DFT results

Calculations on ZrPdZn2 [Imm2] with r²SCAN+D3(BJ) yield a density of states within about 0.4 eV of the Fermi level of 0.401 states/eV per atom. With GGA-PBEsol, we obtain for YMg5Pd3Zn3 [Imm2] a density of states within about 0.4 eV of the Fermi level of 0.393 states/eV per atom.